Computed values

## Al2NiRu [P4/mmm]
MACE-MPA-0 (machine-learned potential) results
lowest optical phonon at the zone centre (negative if imaginary): 173.7 cm⁻¹

## hexagonal close-packed Pt
PBE results
lowest optical phonon at the zone centre (negative if imaginary): 18.30 cm⁻¹

## PbSrHf2O6 [Fm-3m]
MACE-MPA-0 (machine-learned potential) results
lowest optical phonon at the zone centre (negative if imaginary): -158.7 cm⁻¹

## ordered Mg0.5Zn0.5 [Fd-3m]
PET-OMat-S (machine-learned potential) results
lowest optical phonon at the zone centre (negative if imaginary): 93.64 cm⁻¹

## Co2Ni2Pt [R-3m]
PET-OMat-S (machine-learned potential) results
lowest optical phonon at the zone centre (negative if imaginary): 69.20 cm⁻¹

## Zn3SSe2 [I-4m2], -2% uniaxial strain along [001]
MACE-MPA-0 (machine-learned potential) results
lowest optical phonon at the zone centre (negative if imaginary): 65.31 cm⁻¹

## ordered AlP0.75As0.25 [Amm2], uniaxial [010] strain of +1.2%
r²SCAN results
lowest optical phonon at the zone centre (negative if imaginary): 94.65 cm⁻¹
mean electronic relative permittivity: 7.549
long-wavelength refractive index (mean over directions): 2.748

## tetragonal perovskite KNbO3
PBEsol results
lowest optical phonon at the zone centre (negative if imaginary): -113.0 cm⁻¹
mean electronic relative permittivity: 5.803
long-wavelength refractive index (mean over directions): 2.409
birefringence (extraordinary less ordinary index): -0.218
measured: KNbO3 (Amm2): electronic permittivity = 4.69, refractive index = 2.33 (at 633 nm), size of the birefringence = 0.1478 (single crystal)

## Cs2F6LiMn [Fm-3m]
PET-OMat-S (machine-learned potential) results
lowest optical phonon at the zone centre (negative if imaginary): -556.7 cm⁻¹

## WC-type MoN [P-6m2], (0001) in-plane biaxial strain of +3%, no out-of-plane cell relaxation
PBEsol results
lowest optical phonon at the zone centre (negative if imaginary): 425.2 cm⁻¹

## ordered Hf0.25Zr0.75Se2 [P-3m1]
optB88-vdW results
lowest optical phonon at the zone centre (negative if imaginary): 56.62 cm⁻¹

## Ga3Ge2 [P4/mbm]
PET-OMat-S (machine-learned potential) results
lowest optical phonon at the zone centre (negative if imaginary): 39.93 cm⁻¹

## Al2As3In [P3m1], uniaxial [0001] strain of +0.8%
PBEsol results
lowest optical phonon at the zone centre (negative if imaginary): 47.09 cm⁻¹

## ordered Ge0.25Si0.75 [P2/m]
LDA results
lowest optical phonon at the zone centre (negative if imaginary): 76.86 cm⁻¹

## D022 Al3Nb, uniaxial [001] strain of +3.6%
SevenNet-0 (machine-learned potential) results
lowest optical phonon at the zone centre (negative if imaginary): 118.5 cm⁻¹

## B2O6PbSi [R-3]
MACE-MPA-0 (machine-learned potential) results
lowest optical phonon at the zone centre (negative if imaginary): 83.24 cm⁻¹